formula; space group; theory; mean atomic volume [Å^3/atom]
TiMn4Al; F-43m; PET-OMat-S (machine-learned potential); 12.4